Computed values

GW (G₀W₀@r²SCAN) gives Nb2O5 (P21/m) a calculated E$_{gap}$ of 4.43 eV. Experimentally, Nb2O5 (amorphous) has a band gap of 3.4 eV. r²SCAN+rVV10 predicts that rhombohedral UPb2SrS6 (R3) has a calculated E$_{gap}$ of 1.05 eV.